DFT results

## TlBiTe2 [R-3m]
r2SCAN meta-GGA results
mass per unit volume: 7.78 g/cm3
energy above the convex hull of competing phases: -40 meV per atom
cohesive energy per atom: 2.58 eV/atom
measured: density = 8.15 g/cm³ (X-ray density)

## Y2PtGa3 [Cm], (20-1) surface
r2SCAN meta-GGA results
r2SCAN molecular adsorption energy of H2S: -0.82 eV